Simulation summary

According to scalar-relativistic r²SCAN, an isolated pair of neutral Os and Tl atoms (lowest electronic state found, spin-unrestricted) has a N↑ − N↓ at 0.5 Å separation of 1, a N↑ − N↓ at 0.6 Å separation of 1, a N↑ − N↓ at 0.7 Å separation of 1, a N↑ − N↓ at 0.8 Å separation of 1, a N↑ − N↓ at 0.9 Å separation of 1 and a N↑ − N↓ at 1 Å separation of 1.
According to scalar-relativistic r²SCAN, a single gas-phase pair of neutral Re and Ir atoms (for the lowest-energy unrestricted determinant found) has a N↑ − N↓ at 1.6 Å separation of 2, a N↑ − N↓ at 1.8 Å separation of 2 and a N↑ − N↓ at 2 Å separation of 4.